Calculated properties

[r2SCAN ΔSCF on r2SCAN+rVV10 geometries] bare a-InGaZnO4, surface Ga atom (bonded to 4 O, and to N of the adsorbate; 2.0 Å below the adsorbate-free surface's top heavy atom) beside intact adsorbed Hf(NMe2)4, at a coverage of 0.86/nm² (remark: its lab check passed, but had no case like this; one small patch, and a learned potential made the glass; partly dissociated, with a bond stretched by over 18%): Ga 2p3/2 relative binding energy (substrate line set to zero) = 0.04 eV, initial-state contribution to the Ga 2p3/2 core-level shift relative to the substrate peak = -0.03 eV, final-state relaxation term in BE(Ga 2p3/2) − BE(substrate Ga 2p3/2) = 0.07 eV